Computed values

We ran r2SCAN+D4 on the (0001) surface of Ge5Te6 in R-3m and found that its surface energy per unit area is 0.15 J m⁻².
When a (110) slab of Ti<sub>2</sub>Ge<sub>3</sub> in Cmce is calculated with r2SCAN, the surface energy per unit area is 1.28 J m⁻².
We ran r2SCAN on the (100) surface of CaAgZn in Pnma and found that its surface energy per unit area is 0.86 J m⁻².
We ran r2SCAN+rVV10 on a (111) slab of La<sub>4</sub>O in Pm-3m and found that its surface energy per unit area is 0.91 J m⁻².